Computed values

* SnNiCu2O4 [P2/m, monoclinic], gap: G0W0, wavelength: 248, period: 100, width: 30, height: 150: r2SCAN with the gap of VASP's G₀W₀@r2SCAN, with independent particles film n at 248 nm 2.49, extinction coefficient k of the film at 248 nm 1.53
* IrMnSi [Pnma, orthorhombic]: Meep, on r2SCAN extinction ratio of the wire grid at 193 nm 26.6 dB, WGP transmittance at 193 nm 28 %
* LaAsO4 [I41/amd]: DD-r2SCANH with spin-orbit coupling calculated band gap Eg 7.72 eV
* SnZrO4 [P2/c, monoclinic]: r2SCANh calculated band gap Eg 5.12 eV